First-principles data

1. AgSe (F-43m), (110) surface, 4.2 Å film: DFT-PBE nearest-neighbor distance averaged over all atoms 2.487 Å, film thickness (nucleus to nucleus) 2.469 Å, smallest interatomic separation 2.487 Å
2. ordered Hf0.2Zr0.6Ti0.2N (Imm2, No. 44): DFT-PBEsol ΔHf -1.9 eV/atom